Simulation summary

SrMgAgSn2 [I-4m2], +1.5% uniaxial strain along [001] / OFR2 / cell volume per atom 25.9 Å3/atom
Co4Ga3Ge [No. 123], -0.5% uniaxial strain along [110] / hybrid DFT (HSE06) (remark: doubtful) / cell volume per atom 11.9 Å3/atom
Zr3Pt4Sb4 [No. 121] / DFT (r2SCAN) / cell volume per atom 23.2 Å3/atom
SrZnAsI [No. 166] / r²SCAN+D3(BJ) / cell volume per atom 29.5 Å3/atom
LuScIn4S8 [C2/m], -2% biaxial strain in the (010) plane / DFT (r2SCAN) / cell volume per atom 23.5 Å3/atom
Ta2Nb3N5 [No. 187] / mBEEF / cell volume per atom 10.6 Å3/atom
ScPbO2Cl [No. 107] / DFT (r2SCAN) / cell volume per atom 18.0 Å3/atom
PdGeS4 [No. 2] / rVV10 / cell volume per atom 19.8 Å3/atom